{"formula": "Cu3Au-type Ni3Mn", "case": "-1.6% biaxial strain in the (001) plane", "xc": "hybrid DFT (HSE06)", "lowest optical phonon at the zone centre (negative if imaginary) [cm⁻¹]": 205.3}
{"formula": "AlTa5", "sg": "Cmmm", "xc": "DFT (r2SCAN)", "lowest optical phonon at the zone centre (negative if imaginary) [cm⁻¹]": 70.39}
{"formula": "GaAlPN", "sg": "Pmm2", "xc": "PET-MAD-S 1.6 (machine-learned potential)", "lowest optical phonon at the zone centre (negative if imaginary) [cm⁻¹]": 162.3}
{"formula": "PdZnSc2", "sg": "Fm-3m", "xc": "PET-MAD-S 1.6 (machine-learned potential)", "lowest optical phonon at the zone centre (negative if imaginary) [cm⁻¹]": 73.07}
{"formula": "NiAsSe", "sg": "Pmn2_1", "xc": "SevenNet-l3i5 (machine-learned potential)", "lowest optical phonon at the zone centre (negative if imaginary) [cm⁻¹]": 93.22}
{"formula": "Cs2GeSeTe", "sg": "P2_1/m", "xc": "DFT (PBEsol)", "lowest optical phonon at the zone centre (negative if imaginary) [cm⁻¹]": 24.07}
{"formula": "Cd3STe2", "sg": "Imm2", "xc": "BEEF-vdW", "lowest optical phonon at the zone centre (negative if imaginary) [cm⁻¹]": 38.97}
{"formula": "Pt2MnHf", "sg": "I4/mmm", "xc": "SevenNet-l3i5 (machine-learned potential)", "lowest optical phonon at the zone centre (negative if imaginary) [cm⁻¹]": 79.06}